Calculated properties

compound & space group & case & functional & result \\
\hline
NdInO3 & P63cm & - & r2SCAN+rVV10 & atomic volume 15.0 Å³ per atom \\
TiTaRe$_2$ & P4/mmm & - & r2SCAN meta-GGA & crystal density 15.99 g cm⁻³; signed distance to the hull of all other phases (positive above) 9 meV per atom; cohesive energy per atom 7.43 eV atom⁻¹; total DOS at the Fermi energy 0.45 per eV per atom \\
rhombohedral LaCuO$_3$ & - & - & r2SCAN meta-GGA & computed E$_g$ 0.00 eV \\
HgCdZn & P3m1 & - & r2SCAN+rVV10 & crystal density 10.56 g cm⁻³; signed distance to the hull of all other phases (positive above) 93 meV per atom; cohesive energy per atom 1.17 eV atom⁻¹; total DOS at the Fermi energy 0.31 per eV per atom \\
CdZnAs2P2 & C2221 & - & r2SCAN meta-GGA & atomic volume 21.9 Å³ per atom \\
RaAu & Pm$\bar{3}$m & - & r2SCAN meta-GGA & computed E$_g$ 0.00 eV \\
NaHg$_7$ & P$\bar{6}$m2 & - & r2SCAN meta-GGA & formation energy from the elements -0.11 eV atom⁻¹ \\
CdInPS & R3m & temperature: 300 & Boltzmann equation in PET-MAD, on a structure that the potential relaxed and DFT didn't & κ$_C$/(κ$_P$ + κ$_C$) at 300 K (phonon BTE, ML potential) 0.42 %; relative contribution of four-phonon processes to the scattering of heat-carrying modes at 300 K, from the Boltzmann transport equation with a machine-learned potential 25.5 %; phonon mean free path at which the normalized cumulative κ$_L$ reaches 0.5 (BTE with an MLFF, T = 300 K) 168.1 nm; MLIP lattice thermal conductivity in the a direction at 300 K from the phonon BTE 16.67 W/(m K); b-axis lattice thermal conductivity at 300 K (machine-learned interatomic potential, phonon BTE) 16.67 W/(m K); c-axis lattice thermal conductivity at 300 K from the Boltzmann transport equation with a machine-learned potential 16.45 W/(m K) \\